DFT results

| Formula | Space group | Case | Functional | Lattice constant a [Å] | Lattice constant b [Å] | Lattice constant c [Å] | Density [g/cm³] | Mean distance to the nearest neighbour [Å] | Shortest distance from Zn to its first shell of neighbours [Å] |
|---|---|---|---|---|---|---|---|---|---|
| orthorhombic Mg1 S4 Zn3 | Pmm2, No. 25 | (001) biaxial strain, ε = +3% | PBE | 4.009 | 8.027 | 5.300 | 3.395 | 2.387 | 2.367 |